compound & space group & case & functional & calculated Eg [eV] \\
\hline
WC-type ruthenium monoboride & - & (11-20) slab, 9.9 Å thick layer & hybrid DFT (HSE06) & 0.0 \\
FeBi2SnO6 & P21/c & (010) slab, 9.0 Å thick layer & HSE12s & 3.3 \\
Hf3Ni2Si2Ge2 & Cm & - & hybrid DFT (HSE06) & 0.0 \\
VCoGe & Pnma & (100) surface, 11.9 Å film & hybrid DFT (HSE06) & 0.0 \\